DFT results

Within r2SCAN meta-GGA, YNbRu2 (space group P4/mmm, tetragonal) is found to have an ε″ (interband, 3 eV) of 20 and an ε″ (interband, 5 eV) of 12.

WRh8 (space group I4/mmm, tetragonal) was studied in r2SCAN meta-GGA, where its ε″ (interband, 0.5 eV) equals 200, its ε″ (interband, 0.75 eV) equals 103, its ε″ (interband, 1 eV) equals 69, its ε″ (interband, 1.25 eV) equals 62, its ε″ (interband, 1.5 eV) equals 51 and its ε″ (interband, 2 eV) equals 42.